Calculated properties

DFT (r2SCAN) predicts that CdPt2Sr2 (Immm) ([100], [010] shear strain component = +6.75%) has a mean distance to the nearest neighbour of 2.887 Å, a shortest distance from Pt to its first shell of neighbours of 2.708 Å and a longest distance from Pt to its first shell of neighbours of 2.868 Å.